DFT results

[RPBE on rescaled PBEsol geometries] (404̄3)-oriented Co surface (P6₃/mmc), unreconstructed stepped surface, (101̄1) terraces with closely spaced top two planes, edge termination second lowest in PBEsol energy, with 6-fold coordinated Co as its least coordinated atom (remark: not checked against measurements): work function = 4.41 eV [measured: Co (hcp, P63/mmc): work function = 5 eV]
[r2SCAN] (311)-oriented Pt surface (Fm3̄m), slab thickness 15.4 Å, relaxed 1×1 surface cell, interlayer spacing at the cut 1.19 Å (remark: a lower, probably false magnetic state was set aside): work function = 5.61 eV [measured: Pt (Fm-3m): work function = 5.32 eV (Richardson plot, thermionic emission)]
[r2SCAN] (011̄2)-oriented Al₃Ni₂ surface (P3̄m1), D513 structure, 15.9 Å slab, relaxed in the 1×1 cell, cut between atomic planes 1.83 Å apart, with Ni and Al outermost on both sides (remark: the indices depend on the axes' setting, which may be turned 180° about c from the usual one): work function = 4.78 eV
[r2SCAN+rVV10] Al(111) under 1.5% of biaxial compression: work function = 4.22 eV
[r2SCAN] NTi (Fm3̄m), decohesion at a (100) layer of platinum atoms substituting for titanium, 2.79 Pt/nm² (1 per 4 in-plane primitive cells), charge-neutral cell, cleavage between planes 2.12 Å apart, Ti and N outermost on both faces, Pt on the relaxed post-cleavage surface: work function (of the face with Pt) = 3.65 eV
[r2SCAN+rVV10 on rescaled PBEsol geometries] (701)-oriented W surface (Im3̄m), stepped surface with (100) terraces, unreconstructed (remark: not checked against measurements): work function = 4.18 eV [measured: W (Im-3m): work function = 4.54 eV (clean, bulk)]
[r2SCAN+rVV10 on rescaled PBEsol geometries] (430)-oriented Ir surface (Fm3̄m), stepped surface with (110) terraces, unreconstructed (remark: not checked against measurements): work function = 5.00 eV [measured: Ir (fcc, Fm-3m): work function = 5.27 eV]
[r2SCAN] (0001)-oriented GeTe surface (R3m), polar rhombohedral structure, 18.4 Å slab, relaxed in the 1×1 cell, cut between atomic planes 2.24 Å apart, with Ge outermost on one side and Te on the other (remark: may depend on the slab's thickness): work function (on the side cut with Ge outermost) = 3.60 eV, work function (on the side cut with Te outermost) = 5.03 eV